Computed values

compound; space group; system; method; cathodic limit vs. K [V]; theoretical K capacity of the first reduction plateau [mAh/g]; oxidative stability limit versus potassium [V]; theoretical K capacity of the first oxidation plateau [mAh/g]
AsCuKO4; Cc, no. 9; metal: K; r2SCAN meta-GGA; 2.75; 39; 3.66; 55